According to optB88-vdW//rev-vdW-DF2, WBr5 + 5/3 (CH3)2NNH2 → W + 5/3 CH3NCH2 + 5/6 N2 + 5 HBr (W solid, all other species in the gas phase) (remark: this method missed its lab check, putting depositions too far uphill) has a ΔE$_{el}$ for the reaction of 2.04 eV, a reaction free energy ΔG(T = 200 °C, p$_i$ = 1 bar for each gas) of -1.97 eV, a reaction free energy ΔG(T = 300 °C, p$_i$ = 1 bar for each gas) of -2.65 eV and a reaction free energy ΔG(T = 400 °C, p$_i$ = 1 bar for each gas) of -3.33 eV. According to optB88-vdW//rev-vdW-DF2, the reaction MoH2Cp2(g) + 14 H2(g) → Mo(s) + 10 CH4(g) (remark: this method missed its lab check, putting depositions too far uphill) has a ΔE$_{el}$ for the reaction of -11.78 eV, a reaction free energy ΔG(T = 200 °C, p$_i$ = 1 bar for each gas) of -7.28 eV, a reaction free energy ΔG(T = 300 °C, p$_i$ = 1 bar for each gas) of -6.81 eV and a reaction free energy ΔG(T = 400 °C, p$_i$ = 1 bar for each gas) of -6.29 eV. At the r2SCAN+rVV10//rev-vdW-DF2 level, the reaction 4 Al(CH3CH(CH2)CH3)3(g) + ZrCpCl3(g) → ZrAl3(s) + AlCl3(g) + 8/3 CH3CH(CH3)CH3(g) + 28/3 CH3C(CH2)CH3(g) + 5/3 CH3CCH(g) + 5/2 H2(g) (remark: this method missed its lab check, putting depositions too far uphill) shows a ΔE$_{el}$ for the reaction of 8.04 eV, a reaction free energy ΔG(T = 200 °C, p$_i$ = 1 bar for each gas) of -1.85 eV, a reaction free energy ΔG(T = 300 °C, p$_i$ = 1 bar for each gas) of -3.68 eV and a reaction free energy ΔG(T = 400 °C, p$_i$ = 1 bar for each gas) of -5.50 eV. According to optB88-vdW//rev-vdW-DF2, the reaction 5 TiCpCl3(g) + 3 SiCl4(g) + 16 H2(g) → Ti5Si3(s) + 5 CpH(g) + 27 HCl(g) (remark: this method missed its lab check, putting depositions too far uphill) has a ΔE$_{el}$ for the reaction of 28.86 eV, a reaction free energy ΔG(T = 200 °C, p$_i$ = 1 bar for each gas) of 22.76 eV, a reaction free energy ΔG(T = 300 °C, p$_i$ = 1 bar for each gas) of 21.45 eV and a reaction free energy ΔG(T = 400 °C, p$_i$ = 1 bar for each gas) of 20.18 eV.